Simulation summary

| formula | case | functional | remark | H dissociation energy to interstitial H 4.0 Å into a-SiO$_2$, E$_F$ at mid-gap of a-ZrO$_2$ [eV] |
|---|---|---|---|---|
| O vacancy with added H near the amorphous ZrO$_2$/amorphous SiO$_2$ interface | in the amorphous ZrO$_2$, 0.3 Å away from interface 1 | HSE06 hybrid DFT | one site in one model; a lower structure may be missing; the passivant doesn't stay bonded at the defect; binding against interstitial H probably comes from the glass's unlike sites, not an attraction; includes a wider rearrangement of the stack; not checked against measurements | 0.84 |